DFT-HSE06 gives the (11-20) facet of Bi2 Hf1 P2 Ti3 [P3m1, trigonal] (3.7 Å film) a calculated E_gap of 0.00 eV. HISS gives C2 Hf1 N2 Ti3 [P4mm, tetragonal] a calculated E_gap of 0.00 eV. DFT-r2SCAN predicts that the (100) facet of Mn1 O8 Sb2 V1 [Cmmm, orthorhombic] (9.7 Å film) has a calculated E_gap of 0.00 eV. DFT-PBEsol predicts that P1 Ru1 Sr1 [P4/nmm, tetragonal] has a calculated E_gap of 0.00 eV. DFT-HSE06 gives SbVO4 [I41/a] a calculated E_gap of 2.33 eV. HSE12s predicts that B1 N1 Ti2 [Cmcm, orthorhombic] has a calculated E_gap of 0.00 eV. GLLB-SC gives the (010) facet of Mg1 Se2 Te1 Zn2 [Cm, monoclinic] (6.2 Å film) a calculated E_gap of 3.82 eV. DFT (LDA) gives Ba1 Ga1 Mn1 Pd1 [Cm, monoclinic] a calculated E_gap of 0.00 eV. DFT-HSE06 gives a film with its surfaces parallel to the (110) planes of Rh1 Ti2 W1 (about 9 Å thick, with Cr for the outermost Ti) a calculated E_gap of 0.00 eV. DFT (LDA) gives Cr1 Ru5 [P-62m, hexagonal] a calculated E_gap of 0.00 eV. HISS gives the (010) facet of Bi1 Ga2 In6 [C2/m, monoclinic] (9.4 Å film) a calculated E_gap of 0.00 eV. DFT-HSE06 predicts that Ba2 Ca4 Sr3 [C2/m, monoclinic] has a calculated E_gap of 0.00 eV. DFT-HSE06 predicts that a film with its surfaces parallel to the (11-20) planes of Ba1 Cu2 Rh1 (about 8 Å thick (on the ordered crystal's own axes)) has a calculated E_gap of 0.00 eV. HISS+SOC predicts that the (10-10) facet of Pb6 S1 Te5 [P-3m1, trigonal] (3.9 Å film) has a calculated E_gap of 0.46 eV. HSE12s gives a 2D slab of Cl1 Sb1 Se1 [P21/m, monoclinic] (3 layers) a calculated E_gap of 1.50 eV. TM gives In2 Nb5 [C2/m, monoclinic] a calculated E_gap of 0.00 eV. HSE03+SOC gives the (11-20) surface of BaMgAgGa [R3m] (7.0 Å film) a calculated E_gap of 0.00 eV. HISS gives the (100) facet of Br5 Cs2 F1 Re1 [I4mm, tetragonal] (3.7 Å film) (remark: not the ground state) a calculated E_gap of 3.79 eV. DFT-HSE06 gives the (11-20) surface of NiAgCu2 [R3m] (5.3 Å film) a calculated E_gap of 0.00 eV. DFT-HSE06 gives the (110) surface of Rb2PdCl3I [Amm2] (10.3 Å film) a calculated E_gap of 2.53 eV. r²SCANh gives Al2 Cu4 In1 Sc1 Se8 [Amm2, orthorhombic] a calculated E_gap of 1.39 eV. DFT-HSE06 gives Ru2 W1 [I41/amd, tetragonal] a calculated E_gap of 0.00 eV. HISS predicts that the (110) facet of N5 Ti6 [C2/m, monoclinic] (8.5 Å film) has a calculated E_gap of 0.00 eV. TM predicts that the (11-20) surface of InTeS2 [R-3m] (13.2 Å film) has a calculated E_gap of 0.00 eV.